Simulation summary

DFT-PBEsol run on K2CaSn2S4 (100) [C2/m], 19.5 Å thick film finished: ionisation energy = 4.1 eV
DFT (LDA) run on La2Sc4Ge3O2 (101) [I4/mmm], 8.4 Å thick film finished: DOS within ~0.2 eV of E_F = 0.645 states/eV per atom
optB88-vdW run on Pt4Cu3Sn [I4/mmm], neutral N interstitial, 32-atom cell finished: DOS within ~0.4 eV of E_F = 0.391 states/eV per atom
HISS run on SrNiCuSi [P-6m2] finished: theoretical bandgap energy = 0.0 eV
DFT (LDA) run on chalcopyrite ZnGeSb2 (remark: doubtful: it includes the strain energy of another functional's geometry) finished: formation energy per atom = 0.0 eV atom⁻¹
DFT-r2SCAN run on Sr2PdAg [P4/mmm], (110) surface, 7.9 Å film finished: theoretical bandgap energy = 0.0 eV
DFT-PBEsol run on RhIn2 (101) [I4/mcm], 10.7 Å thick film finished: workfunction = 4.4 eV
DFT-r2SCAN run on La2AlSi [Pmc21], neutral Al vacancy, relative to the pure elements, supercell of 32 atoms finished: E_form = 1.7 eV